DFT results

Ru [P63/mmc], randomly placed Zn atoms on Ru sites, 6.2 per 100 lattice sites, atoms at rest, averaged over directions | PBEsol + Kubo-Greenwood | residual resistivity: 36.9 μΩ cm | residual resistivity per defect concentration: 5.9 μΩ cm per % of sites
scandium trialuminide [Pm-3m], B atoms randomly occupying interstitial sites, 12.0 per 100 lattice sites, atoms at rest, averaged over directions | LDA + Kubo-Greenwood on PBEsol geometries (remark: not checked against measurements) | residual resistivity: 81.8 μΩ cm | residual resistivity per defect concentration: 6.8 μΩ cm per % of sites
Ir36Ta24N40 in the amorphous state, melt-quenched, atoms at rest | PBEsol + Kubo-Greenwood (remark: the same calculation in r2SCAN missed its lab check on glasses; the true value may be far higher, owing to localization; some light atoms bonded to each other; its elements have begun to separate, so it may depend on the cell's size; not fully relaxed; a learned potential made the glass) | residual resistivity: 346 μΩ cm
W [Im-3m], randomly placed Br atoms on W sites, 3.0 per 100 lattice sites, atoms at rest, averaged over directions | r2SCAN + Kubo-Greenwood on PBEsol geometries (remark: spin-orbit coupling, which is left out, would probably raise it) | residual resistivity: 36.1 μΩ cm | residual resistivity per defect concentration: 12 μΩ cm per % of sites
nickel monosilicide [Pnma], random distribution of F on the Si sublattice, 6.2 per 100 lattice sites, or 12% of the Si sites, atoms at rest, averaged over directions | LDA + Kubo-Greenwood on PBEsol geometries (remark: many defects may have changed form on relaxing; a cell changed shape, which a film might not allow) | residual resistivity: 142 μΩ cm | residual resistivity per defect concentration: 23 μΩ cm per % of sites
molybdenum [Im-3m], random distribution of Ti on the Mo sublattice, 25.0 per 100 lattice sites, atoms at rest, averaged over directions | LDA + Kubo-Greenwood on PBEsol geometries | residual resistivity: 20.1 μΩ cm | residual resistivity per defect concentration: 0.80 μΩ cm per % of sites
cobalt disilicide [Fm-3m], random distribution of Zn on the Co sublattice, 2.9 per 100 lattice sites, or 9% of the Co sites, atoms at rest, averaged over directions | LDA + Kubo-Greenwood on PBEsol geometries (remark: the extrapolation to zero broadening is over 20% unsure) | residual resistivity: 7.8 μΩ cm | residual resistivity per defect concentration: 2.7 μΩ cm per % of sites
Ta45N30O25 in the amorphous state, melt-quenched, atoms at rest | PBEsol + Kubo-Greenwood (remark: the same calculation in r2SCAN missed its lab check on glasses; the true value may be far higher, owing to localization; a learned potential made the glass) | residual resistivity: 502 μΩ cm
WC [P-6m2], randomly placed Ru atoms on W sites, 11.8 per 100 lattice sites, or 24% of the W sites, atoms at rest, averaged over directions | PBEsol + Kubo-Greenwood | residual resistivity: 167 μΩ cm | residual resistivity per defect concentration: 14 μΩ cm per % of sites
Ru36W24C40 in the amorphous state, melt-quenched, atoms at rest | PBEsol + Kubo-Greenwood (remark: the same calculation in r2SCAN missed its lab check on glasses; some light atoms bonded to each other; not fully relaxed; a learned potential made the glass) | residual resistivity: 181 μΩ cm
Al [Fm-3m], randomly placed Sn atoms on Al sites, 5.8 per 100 lattice sites, atoms at rest, averaged over directions | PBEsol + Kubo-Greenwood | residual resistivity: 2.1 μΩ cm | residual resistivity per defect concentration: 0.36 μΩ cm per % of sites
amorphous Ta45C30N25, melt-quenched, atoms at rest | PBEsol + Kubo-Greenwood (remark: the same calculation in r2SCAN missed its lab check on glasses; the true value may be far higher, owing to localization; some light atoms bonded to each other; a learned potential made the glass) | residual resistivity: 287 μΩ cm